* clean tungsten (110) surface, reaction Si(nBu)(OH)3 → Si(nBu)(OH)2* + OH* (Si(nBu)(OH)3 = butyltrihydroxysilane), 1.13 nm² surface unit cell: rev-vdW-DF2//r2SCAN+rVV10 (remark: not checked against measurements) reaction energy from the separated reactants to the adsorbed products, with the surface annealed -2.38 eV
* SiO(a) → O(a) + Si(a) dissociation step on the Mo(110) facet: rev-vdW-DF2 (remark: not checked against measurements) reaction energy relative to isolated adsorbed species, without coadsorbate interactions -0.95 eV
* amorphous HfO2 with 6.7×10¹⁴ OH/cm², reaction O-H* + Ta(NMe2)5 → O-Ta(NMe2)4* + HNMe2 (first ligand exchange), surface cell area 1.19 nm²: RPBE//r2SCAN+rVV10 (remark: not checked against measurements; one patch of a glass that a learned potential made) energy change on going from the separated reactants to the separated products 0.06 eV, reaction energy for the lowest-energy site found, between separated reactants and separated products -0.32 eV, energy of the adsorbed products relative to the separated reactants, before desorption 1.26 eV, ΔE_des of the gaseous product -1.20 eV
* reaction NH3* → NH2* + H* on Ru(0001) precovered with 0.6 cymene per nm², 1.59 nm² cell, cymene: p-cymene: optB88-vdW//rev-vdW-DF2 (remark: not checked against measurements) reaction energy relative to isolated adsorbed species, without coadsorbate interactions -0.16 eV
* amorphous Si3N4 with 4.3 NH2 and 4.3 NH per nm², carrying the product of N-H* + Mo(NMe2)4 → N-Mo(NMe2)3* + HNMe2, reaction Mo(NMe2)3* + H2 → MoH(NMe2)2* + HNMe2, 1.16 nm² cell: rev-vdW-DF2//r2SCAN+rVV10 (remark: not checked against measurements; a structure isn't fully relaxed; its edge-sharing tetrahedra may be unusually reactive; one patch of a glass that a learned potential made; the reference surface relaxed to a lower form; the slab has a lower form) ΔE, separated reactants → adsorbed products 0.47 eV, ΔE_r for non-interacting reactants going to non-interacting products 0.96 eV, gaseous product desorption energy 0.50 eV
* COOH* dissociation to CO* + OH* on Si-terminated TiSi2 (C54) (111): optB88-vdW//rev-vdW-DF2 (remark: not checked against measurements) reaction energy relative to isolated adsorbed species, without coadsorbate interactions -1.17 eV
* the reaction CH3OH* → CH2OH* + H* on Ni/Si-terminated NiSi(010) (axes b < a < c): r2SCAN+rVV10//rev-vdW-DF2 (remark: not checked against measurements) reaction energy relative to isolated adsorbed species, without coadsorbate interactions -0.63 eV
* CoO(CH2CHCH2)* dissociation into CoO* and CH2CHCH2* on Co(0001): r2SCAN+rVV10//rev-vdW-DF2 (remark: this method puts whole depositions too far uphill) reaction energy relative to isolated adsorbed species, without coadsorbate interactions -0.01 eV
* scission of chain-like *C6 into *CCCCC and *C on the (111) facet of Ir, chain-C6: a chain of bare carbon atoms: rev-vdW-DF2 (remark: not checked against measurements) reaction energy relative to isolated adsorbed species, without coadsorbate interactions -0.01 eV
* the reaction OCHNCHC(O)O* → CHNCHO* + CO2* on Cu(111): optB88-vdW//rev-vdW-DF2 (remark: not checked against measurements) reaction energy relative to isolated adsorbed species, without coadsorbate interactions 0.50 eV
* Br/Ge(100)-(2×1) with Br-Ge-Ge-Br dimers, etch step (*Ge)GeBr3 → *GeBr + GeBr2(g) (GeBr2 leaving; once the site has reacted with 2 Br2), 1.28 nm² supercell: rev-vdW-DF2//r2SCAN+rVV10 (remark: r2SCAN+rVV10 missed its lab check on desorption; includes the strain of a crowded layer; may include the relief of strain in an etched pit; other bonds change too) reaction energy ΔE with the products at infinite separation -0.33 eV, E_des of the gaseous product 0.40 eV
* a-SiO2 with F at an areal density of 4.1 × 10¹⁴ cm⁻², etch step (*O)SiF3 + ClF3(g) → *OClF2 + SiF4(g) (ClF3 breaking the last Si-O back bond; once the site has reacted with 1 HF), at the silicon atom originally bound to fluorine at 1.56, 1.57 and 1.57 Å and to oxygen at 1.61 Å, with the 1.61 Å bond being cleaved, 1.45 nm² slab model: RPBE//r2SCAN+rVV10 (remark: not checked against measurements; one patch of a glass that a learned potential made; one site of one small amorphous model; other bonds change too; the surface is metastable, as it has a lower form) ΣE(isolated products) − ΣE(isolated reactants) -0.11 eV, reaction energy before product desorption (relative to isolated reactants) 0.11 eV